[PBE+D3(BJ)] rhombohedral ordered In0.5Ga1.5O3 (R3): computed maximum gap around the Fermi energy = 2.204 eV, computed E_gap (HOMO-LUMO) = 2.204 eV; vs observed: In0.5Ga1.5O3 (alloy): band gap = 4.55 eV (PLD film)
[PBE0@PBE] rutile hafnium oxide, neutral vacant O site, 24-atom cell: computed maximum gap around the Fermi energy = 3.433 eV, computed E_gap (HOMO-LUMO) = 2.773 eV; vs observed: undoped HfO2 (phase not stated): band gap = 6.0 eV
[r2SCAN meta-GGA] Ge5STe4 (Cm), neutral Te vacancy (site 4 of 4), 30-atom cell: computed maximum gap around the Fermi energy = 0.247 eV, computed E_gap (HOMO-LUMO) = 0.181 eV
[optB88-vdW] trigonal ordered W0.5Mo0.5Se0.5Te1.5 (P3m1), Se-site S, 1 in 4: computed maximum gap around the Fermi energy = 0.493 eV, computed E_gap (HOMO-LUMO) = 0.493 eV